Computed values

Within rev-vdW-DF2, LiIO4 (P2/c) (species: O2, start: crystal) (remark: the crystal is unstable) is found to have an energy required to liberate one O₂ molecule of -1.36 eV per molecule.
double perovskite LiO₆OsSr₂ was studied in DFT (r2SCAN), where its energy required to liberate one O₂ molecule equals 3.77 eV per molecule and its relative mass loss Δm/m0 for the first O₂ release step equals 2.6 %.
Within DFT (r2SCAN), GdO₆OsSr₂ (No. 12) (remark: the crystal is unstable) is found to have an energy required to liberate one O₂ molecule of 4.61 eV per molecule.
Ba₂BiLaO₆ (No. 225) was studied in DFT (r2SCAN) (remark: the crystal is unstable), where its energy required to liberate one O₂ molecule equals 2.94 eV per molecule.
Within r2SCAN+U, potassium hypomanganate (No. 121) (remark: the crystal is unstable) is found to have an energy required to liberate one O₂ molecule of 4.04 eV per molecule.